DFT results

With PBEsol, for the best-conducting or the mean polarisation, we obtain for Li2Ca6Sc4O11 in R-3m (wavelength: 555, thickness: 200) a ħω_p of the lowest plasmon (most conductive polarisation or polarisation average) of 1.90 eV.
Calculations on Li4Bi3 in Pmmm with r2SCAN, for the best-conducting or the mean polarisation (remark: above a zero of ε1 at 3.85 eV that is too damped to count) yield a ħω_p of the lowest plasmon (most conductive polarisation or polarisation average) of 12.59 eV.
Calculations on LiMg6Ga3 in P63mc with r2SCAN, for the best-conducting or the mean polarisation yield a ħω_p of the lowest plasmon (most conductive polarisation or polarisation average) of 12.27 eV.
Calculations on NdScTe6 in Pm with r2SCAN+rVV10, for the best-conducting or the mean polarisation (remark: above a zero of ε1 at 1.74 eV that is too damped to count) yield a ħω_p of the lowest plasmon (most conductive polarisation or polarisation average) of 16.45 eV.
Calculations on Sc2Te in Pnma with r2SCAN, for the best-conducting or the mean polarisation (remark: above a zero of ε1 at 0.64 eV that is too damped to count) yield a ħω_p of the lowest plasmon (most conductive polarisation or polarisation average) of 15.89 eV.
Calculations on BiTaS2 in P63/mmc with r2SCAN+rVV10, for the best-conducting or the mean polarisation (remark: above a zero of ε1 at 2.47 eV that is too damped to count) yield a ħω_p of the lowest plasmon (most conductive polarisation or polarisation average) of 19.96 eV.
With r2SCAN, for the best-conducting or the mean polarisation, we obtain for BaMg2Zn4 in I4/mmm a ħω_p of the lowest plasmon (most conductive polarisation or polarisation average) of 11.31 eV.
With r2SCAN, for the best-conducting or the mean polarisation, we obtain for Ca3YO4 in R-3m a ħω_p of the lowest plasmon (most conductive polarisation or polarisation average) of 2.27 eV.
Calculations on HfNb2S9 in P21/m with r2SCAN, for the best-conducting or the mean polarisation (remark: above a zero of ε1 at 2.79 eV that is too damped to count) yield a ħω_p of the lowest plasmon (most conductive polarisation or polarisation average) of 21.08 eV.
With r2SCAN+rVV10, for the best-conducting or the mean polarisation, we obtain for Li5In10As in P4/mmm a ħω_p of the lowest plasmon (most conductive polarisation or polarisation average) of 11.64 eV.
With r2SCAN, for the best-conducting or the mean polarisation, we obtain for Cd2In3 in I-43d a ħω_p of the lowest plasmon (most conductive polarisation or polarisation average) of 9.07 eV.
With r2SCAN+rVV10, for the best-conducting or the mean polarisation, we obtain for Cu2Se3 in Fdd2 (remark: above a zero of ε1 at 1.38 eV that is too damped to count) a ħω_p of the lowest plasmon (most conductive polarisation or polarisation average) of 18.60 eV.
With r2SCAN, for the best-conducting or the mean polarisation, we obtain for OsO2 in P42/mnm a ħω_p of the lowest plasmon (most conductive polarisation or polarisation average) of 2.60 eV.
With r2SCAN+rVV10, for the best-conducting or the mean polarisation, we obtain for Na3SnBi2 in Fmm2 (remark: above a zero of ε1 at 0.18 eV that is too damped to count) a ħω_p of the lowest plasmon (most conductive polarisation or polarisation average) of 3.58 eV.
With r2SCAN, for the best-conducting or the mean polarisation, we obtain for LaZrN2 in R-3m a ħω_p of the lowest plasmon (most conductive polarisation or polarisation average) of 2.05 eV.
With PBEsol, for the best-conducting or the mean polarisation, we obtain for Sr6NiIn2 in P-62m (wavelength: 633, thickness: 10) a ħω_p of the lowest plasmon (most conductive polarisation or polarisation average) of 9.40 eV.
Calculations on La5CuGeS4 in R3m with r2SCAN, for the best-conducting or the mean polarisation (remark: above a zero of ε1 at 1.83 eV that is too damped to count) yield a ħω_p of the lowest plasmon (most conductive polarisation or polarisation average) of 12.00 eV.
With r2SCAN, for the best-conducting or the mean polarisation, we obtain for half-Heusler MgCuSn a ħω_p of the lowest plasmon (most conductive polarisation or polarisation average) of 2.03 eV.
Calculations on Ga4Hf4N4S3 in P-3m1 with r2SCAN+rVV10, for the best-conducting or the mean polarisation (remark: above a zero of ε1 at 0.73 eV that is too damped to count) yield a ħω_p of the lowest plasmon (most conductive polarisation or polarisation average) of 17.17 eV.
With r2SCAN, for the best-conducting or the mean polarisation, we obtain for Zr4C3Br2 in P-3m1 (remark: above a zero of ε1 at 1.67 eV that is too damped to count) a ħω_p of the lowest plasmon (most conductive polarisation or polarisation average) of 19.99 eV.
Calculations on Na3IrB in P4/nmm with r2SCAN, for the best-conducting or the mean polarisation (remark: above a zero of ε1 at 3.32 eV that is too damped to count) yield a ħω_p of the lowest plasmon (most conductive polarisation or polarisation average) of 8.57 eV.
Calculations on Cu11CoIn4S16 in P-4m2 with r2SCAN+rVV10, for the best-conducting or the mean polarisation (remark: above a zero of ε1 at 1.67 eV that is too damped to count) yield a ħω_p of the lowest plasmon (most conductive polarisation or polarisation average) of 17.92 eV.
With r2SCAN, for the best-conducting or the mean polarisation, we obtain for B2 PdIn (remark: above a zero of ε1 at 3.74 eV that is too damped to count) a ħω_p of the lowest plasmon (most conductive polarisation or polarisation average) of 11.56 eV.
With PBEsol, for the best-conducting or the mean polarisation, we obtain for Sc2Hf5N8 in I4/mmm (wavelength: 633, thickness: 10) a ħω_p of the lowest plasmon (most conductive polarisation or polarisation average) of 1.65 eV.